Computed values

[PBEsol ΔSCF on HSE06 geometries] bilayer of a-ZrO2 on top of a-Al2O3, Al atom (bonded to 4 O at 1.72 to 1.77 Å; 2.0 Å from the defect's centre; 1.1 Å into the amorphous Al2O3 from the interface) at an O vacancy (charge +2; 0.5 Å into the amorphous Al2O3 from the interface) in a stack (remark: atoms' shifts narrowly missed their lab check; one small model of the interface; includes a wider rearrangement of the stack; the frozen core made Al's shifts 12% off in test molecules): Al 2p core-level shift with respect to the mean binding energy in the interior of a-Al2O3 without the defect = -0.04 eV, initial-state component of the Al 2p binding-energy shift, referenced to the average peak position inside the pristine a-Al2O3 = 0.22 eV, core-hole relaxation contribution to the Al 2p chemical shift vs. the defect-free a-Al2O3 interior average = -0.26 eV
[r2SCAN ΔSCF on HSE06 geometries] bilayer of a-Al2O3 on top of a-InGa3Zn2O8, Al atom (bonded to 4 O at 1.74 to 1.81 Å; 2.2 Å from the defect's centre; 0.2 Å into the amorphous InGa3Zn2O8 from the interface) at an O vacancy (charge +2; 0.2 Å into the amorphous InGa3Zn2O8 from the interface) in a stack (remark: atoms' shifts narrowly missed their lab check; one small model of the interface; includes a wider rearrangement of the stack; the frozen core made Al's shifts 12% off in test molecules): Al 2p binding energy shift with respect to the same atom without the defect = 0.26 eV